Calculated properties

| compound | case | method | remark | result |
|---|---|---|---|---|
| α-cristobalite SiO2(101) with 4.9 single silanols per nm² | band of the O-H stretch of hydrogen-bonded OH bonded to Si (2 modes per cell) at the reacting site before the step Hf-O-H* + SiCl4 → Hf-O-SiCl3* + HCl (earlier: HfCl4 binds at O-H and loses Cl as HCl, then H2O replaces the grafted group's Cl with OH, releasing HCl (three times)), 1.6 nm² cell | r²SCAN+rVV10 | - | mean bond distance of the stretching bonds 0.983 Å; bond-parallel Cartesian force constant k<sub>∥</sub> between the two bonded atoms 39.5 eV/Å²; d<sub>HB</sub>(H···O) 1.77 Å |
| Si(110):Cl | band of the antisymmetric Si-Cl stretch of Cl bonded to Si (2 modes per cell) at the reacting site after the step SiCl2(g) + Cl* → SiCl3* (at a surface Si atom), 1.3 nm² cell | rev-vdW-DF2 | the product may have lower forms | mean bond distance of the stretching bonds 2.054 Å |